Computed values

monoclinic TiSiO4 (titanium orthosilicate) in C2, +1% biaxial strain in the (100) plane; MACE-MPA-0 (machine-learned potential); energy difference ΔE with respect to the unstrained lattice 1.758 meV atom⁻¹; direction-averaged in-plane stress σ_ip (positive for tension) 0.280 GPa
GeSi3 in Cm, -1.5% uniaxial strain along [100]; MACE-MPA-0 (machine-learned potential); energy difference ΔE with respect to the unstrained lattice 1.821 meV atom⁻¹; uniaxial stress (+ tensile, − compressive) -1.839 GPa